Computed values

When Na on Zn's site next to interstitial H in wurtzite ZnO [P63mc] (charge 0, Cs symmetry, local vibrational mode: the 2nd highest of 4, a bend or wag of H across its bond to O) is calculated with DFT (r2SCAN), the harmonic frequency is 883 cm^-1 and the harmonic LVM frequency ω after D-for-H substitution at the defect is 641 cm^-1.